DFT results

| Compound | Symmetry | System | Method | Result |
|---|---|---|---|---|
| CsNb(PO4)2 | C2/c, no. 15 | temperature: 300 | Boltzmann equation in r2SCAN | mean ratio of phonon line width to phonon frequency at 300 K (DFT-BTE, r2SCAN) 12.1 % |
| Cs4MgIBr5 | Cc, no. 9 | temperature: 300 | Boltzmann equation in r2SCAN | mean ratio of phonon line width to phonon frequency at 300 K (DFT-BTE, r2SCAN) 8.4 % |
| aluminate sodalite Cd4Al6O12S | - | temperature: 300 | Boltzmann equation in r2SCAN | mean ratio of phonon line width to phonon frequency at 300 K (DFT-BTE, r2SCAN) 1.2 % |
| K3Nb3O6(BO3)2 | P31m, no. 157 | temperature: 300, grain: 20 | Boltzmann equation in r2SCAN | mean ratio of phonon line width to phonon frequency at 300 K (DFT-BTE, r2SCAN) 10.5 % |
| Rb2TeO3 | P21/c | temperature: 300 | Boltzmann equation in r2SCAN | mean ratio of phonon line width to phonon frequency at 300 K (DFT-BTE, r2SCAN) 11.8 % |
| BaSrBe4P4 | P4/mmm, no. 123 | temperature: 300 | r²SCAN | mean ratio of phonon line width to phonon frequency at 300 K (DFT-BTE, r2SCAN) 1.6 %; Λ_50 at 300 K (phonon BTE, r2SCAN) 8.4 nm |
| Cs2HfF6 | P-3m1, no. 164 | temperature: 300 | Boltzmann equation in r2SCAN | mean ratio of phonon line width to phonon frequency at 300 K (DFT-BTE, r2SCAN) 12.1 % |
| rock-salt LiCl | Fm-3m, no. 225 | temperature: 300 | Boltzmann equation in r2SCAN | mean ratio of phonon line width to phonon frequency at 300 K (DFT-BTE, r2SCAN) 20.3 % |
| Li2BeCl4 | R-3 | temperature: 300 | Boltzmann equation in r2SCAN | mean ratio of phonon line width to phonon frequency at 300 K (DFT-BTE, r2SCAN) 8.5 % |
| Ca3Zn3Te2O12 garnet | - | temperature: 300 | Boltzmann equation in r2SCAN | mean ratio of phonon line width to phonon frequency at 300 K (DFT-BTE, r2SCAN) 2.1 % |
| Na2Ca3I8 | R-3m, no. 166 | temperature: 300 | Boltzmann equation in r2SCAN | mean ratio of phonon line width to phonon frequency at 300 K (DFT-BTE, r2SCAN) 8.6 % |
| RbSbF4 | P2_1/m, no. 11 | temperature: 300 | Boltzmann equation in r2SCAN | mean ratio of phonon line width to phonon frequency at 300 K (DFT-BTE, r2SCAN) 21.5 % |